Computed values

Fr2Zn2Te3 (space group C2/m, No. 12) / DFT-r2SCAN / volume: 39.1 Å³ per atom
HfS2 (space group R-3m, No. 166) / HSE06+D3 / volume: 23.2 Å³ per atom
TiNb4Ge3 (space group I4/mcm, No. 140) / DFT-PBEsol / volume: 16.0 Å³ per atom
LaPtPdIn (space group R3m) / DFT-r2SCAN / volume: 22.3 Å³ per atom
Ti4Nb2Mo (space group P-1) / DFT-PBEsol / volume: 16.5 Å³ per atom
Ti2TaZn6 (space group P6/mmm) / DFT-r2SCAN / volume: 14.9 Å³ per atom
YSc5P6 (space group C2/m, No. 12) / PET-MAD-S 1.6 (machine-learned potential) / volume: 19.5 Å³ per atom
Cs2Rb2AgAuP2 (space group C2, No. 5) / DFT-r2SCAN / volume: 33.3 Å³ per atom
Nb3FeNi (space group Fmmm, No. 69) / DFT-r2SCAN / volume: 15.6 Å³ per atom
Ca2AlSi (space group Amm2, No. 38) / DFT-PBEsol / volume: 25.2 Å³ per atom
NbTa4Mo4 (space group Imm2, No. 44) / DFT-PBEsol / volume: 16.5 Å³ per atom
CaAuZn2Ga (space group Fmm2) / r²SCAN+SOC / volume: 19.4 Å³ per atom